crystal  symmetry  system  theory  remark  ¹⁷O nuclear quadrupole coupling e²Qq/h [MHz]  Voronoi atomic spin population ρ [electrons]
α-Al₂O₃  R3̄c  La–Ge defect pair (La_Al–Ge_Al), charge 0, spin 1/2, about C1 symmetry, nucleus: O with 3 Al at 1.87 to 2.00 Å and 1 Ge at 2.15 Å, 2.15 Å from the atom with the most spin  r²SCAN on HSE06 geometries  this charge is never the stable one  2.15  0.053